Calculated properties

According to r2SCAN, HfCu3Zn intermetallic (P21/m) has an unscreened Drude plasma energy of 4.20 eV, a smallest principal value of unscreened ħω_p of 2.98 eV, a lowest bulk plasmon energy of 13.59 eV, a quasi-static Q_LSPR (−ε_1/ε_2) at 633 nm of 0.48, a total solar absorptance of an opaque surface of 37 % and a visible transmittance T_vis at a film thickness of 10 nm of 28 %.

At the r²SCAN with spin–orbit coupling level, ZnVO3F (P21/m) shows a valence-band spin splitting Δ_v of 0.00 meV, a coefficient α of the SOC-induced valence-band spin splitting of 0.00 eV Å, a magnitude of the conduction-band spin splitting of 0.00 meV and a k-linear conduction-band spin-splitting coefficient of 0.00 eV Å.

According to r²SCAN+rVV10, Cs2LaTa6O3Br15 (P-31c) has a ΔE(VB1–VB2) of 0.00 eV.

At the r²SCAN+rVV10 level, CsRbSiTeSeS (C2/m) shows an unsigned quadrupole coupling constant (QCC) of Rb of 10.7 MHz, a highest Rb NQR frequency of 5.95 MHz, a principal component of the electric field gradient at the silicon site of -2.69 ×10²¹ V/m², an EFG asymmetry (Si) of 0.87, a principal component of the electric field gradient at the tellurium site of 53.1 ×10²¹ V/m² and an EFG asymmetry (Te) of 0.10.

At the r2SCAN level, Pd5InAl intermetallic (P4/mmm) shows an atomic volume of 16.1 Å^3/atom.

At the r2SCAN level, barium cerium tin oxide (Ba2CeSnO6) (Fm-3m) shows an average net Bader charge per Ba atom of 1.59 e, an average net Bader charge per Ce atom of 2.32 e, an average net Bader charge per Sn atom of 2.54 e and an average net Bader charge per O atom of -1.34 e.

At the r2SCAN level, Ca3RhAl3Si2 (P-62m) shows an unscreened Drude plasma energy of 3.74 eV, a smallest principal value of unscreened ħω_p of 2.86 eV, a lowest bulk plasmon energy of 13.85 eV, a total solar absorptance of an opaque surface of 49 %, a visible transmittance T_vis at a film thickness of 10 nm of 27 % and a width of the energy range where the principal components of Re ε differ in sign of 0.00 eV.

At the r2SCAN level, CaMg2CuAu4 intermetallic (R-3m) shows a mean Ca Bader volume of 13.8 Å³, a mean Mg Bader volume of 6.0 Å³, a mean Cu Bader volume of 12.2 Å³ and a mean Au Bader volume of 28.4 Å³.

According to r2SCAN, ZrCu3Zn9 intermetallic (C2/m) has a reflectance trough wavelength of 430 nm and a R at the reflectance dip of 51 %.

According to r2SCAN, LaMg2Au2Zn2 intermetallic (R-3m) has an atomic volume of 21.0 Å^3/atom.

According to r2SCAN, La2CuAu (Pmc21) has a number of electrons in occupied 5d states per La atom of 2.3, a lanthanum 5d band centre (filled states only, Fermi level at zero) of -1.88 eV, a number of electrons in occupied 4f states per La atom of 0.1, a lanthanum 4f band centre (filled states only, Fermi level at zero) of -1.92 eV, a number of electrons in occupied 3d states per Cu atom of 9.7 and a copper 3d band centre (filled states only, Fermi level at zero) of -3.11 eV.

At the r2SCAN level, copper scandium selenide (Cu4ScSe4) (I-42m) shows a small-sphere absorption in water over the 400–700 nm range of 3.4 μm²/μm³ and a small-sphere absorption in water over the 700–1350 nm range of 7.6 μm²/μm³.